First-principles data

* tetragonal zinc telluride (Zn₃Te) (P4/mmm, No. 123): r2SCAN+rVV10 total magnetic moment per atom 0.0 μB/atom